Relaxed structures from a DFT study of Sr on Al's site in Al4Sb3As (P-43m)

They can include metastable forms and reference structures, such as a clean host or a free molecule. Learned potentials proposed many of the starting structures, and made any amorphous part.

A periodic cell (Al23As6Sb18Sr, charge +3), relaxed in DD-RSH-CAM:
48
Lattice="-6.0351 -6.0351 6.0351 -6.0351 6.0351 6.0351 -6.0351 0 -12.0703" pbc="T T T"
Sb -8.917 -0.153 -8.822
Al -7.351 1.608 -7.527
Sb -8.754 -2.291 -6.701
Sb -9.035 3.077 -6.088
As -6.034 0.217 -5.922
Al -10.52 1.446 -4.654
Al -7.513 -1.235 -4.589
Al -13.491 -1.535 -4.433
Sb -11.825 -3.147 -3.19
Sb -12.03 3.016 -3.178
Sb -6.202 -3.058 -3.131
Sb -3.043 -0.098 -3.014
Sb -9.132 0.014 -2.952
Sb -15.133 -0.051 -2.927
Al -13.469 1.497 -1.622
Al -10.76 -1.481 -1.479
Al -4.709 -1.489 -1.503
Al -7.436 1.432 -1.512
Al -11.026 4.672 -1.414
Sb -8.928 3.19 -0.159
Sb -9.057 -2.954 -0.058
As -0.104 -0.055 -0.045
As -6.081 -0.04 -0.016
As -12.164 0.072 0.01
Sr -15.75 1.132 1.07
Al -7.54 -1.431 1.434
Al -4.666 1.363 1.44
Al -10.681 1.503 1.388
Al -10.437 -4.554 1.46
Al -13.421 -1.59 1.493
Al -7.392 4.607 1.491
Sb -11.914 -3.063 3.049
Sb -6.184 -3.058 3.008
Sb -9.095 0.052 2.973
Sb -6.056 2.905 3.036
Sb -14.746 -0.62 3.699
Al -7.562 -4.669 4.615
Al -7.603 1.486 4.625
Al -4.727 4.546 4.592
Al -10.584 -1.441 4.673
Al -5.069 -1.386 4.654
Al -13.42 1.428 4.775
Sb -9.191 3.03 6.029
Sb -9.028 -3.079 6.14
As -11.941 0.024 6.173
As -6.212 0.108 6.17
Al -7.533 4.562 7.378
Al -10.571 1.481 7.608

A periodic cell (Al23As6Sb18Sr, charge +1), relaxed in DD-RSH-CAM with forces of up to 0.13 eV/Å left:
48
Lattice="-6.0351 -6.0351 6.0351 -6.0351 6.0351 6.0351 -6.0351 0 -12.0703" pbc="T T T"
Al -7.49 1.616 -7.559
Al -10.566 -1.434 -7.448
As -12.042 0.011 -6.023
As -6.139 0.117 -6.037
Sb -9.099 3.117 -6.027
Sb -9.107 -3.014 -5.934
Al -4.583 1.471 -4.667
Al -7.541 -1.41 -4.626
Al -10.613 1.486 -4.598
Al -13.419 -1.474 -4.534
Sb -11.911 -3.055 -3.071
Sb -6.071 -2.99 -3.057
Sb -3.1 -0.014 -3.112
Sb -12.095 3.087 -3.099
Sb -14.996 0.023 -2.987
Sb -9.072 0.034 -3.025
Al -4.601 -1.453 -1.478
Al -10.656 -1.419 -1.474
Al -7.474 1.456 -1.497
Al -13.541 1.599 -1.408
Al -10.802 4.615 -1.368
As -6.035 0.006 -0.054
Sb -9.051 -2.954 -0.009
As -12.051 0.093 -0.021
Sb -9.021 3.066 -0.038
Al -13.405 -1.456 1.409
Al -1.588 -1.455 1.364
Al -7.444 -1.429 1.43
Al -4.559 1.427 1.358
Sr -16.556 0.532 1.455
Al -10.628 1.475 1.471
Al -7.457 4.597 1.468
Sb -6.036 2.924 2.934
Sb -11.993 -3.007 3.037
Sb -5.996 -2.967 3.015
Sb -9.013 0.029 2.986
Sb -3.021 0.056 3.007
Sb -14.578 -0.46 3.63
Al -7.594 -4.505 4.435
Al -4.621 4.552 4.427
Al -10.566 -1.402 4.61
Al -7.445 1.437 4.604
Al -13.338 1.543 4.789
As -6.446 5.753 5.577
Sb -9.008 -2.975 6.04
Sb -9.115 2.949 5.983
As -11.955 -0.012 6.159
Al -10.563 1.448 7.575
